First-principles data

ScPd9Zn2 (P4/mmm) by r²SCAN => E_form -0.5 eV atom⁻¹
KPuCl6 (C2/m) by r2SCAN+rVV10 => E_form -1.9 eV atom⁻¹
tetragonal Au2PtAl (P4mm, tetragonal) by r²SCAN => E_form -0.4 eV atom⁻¹
monoclinic Ba2Mg3Au2 (C2/m, monoclinic) by r²SCAN => E_form -0.5 eV atom⁻¹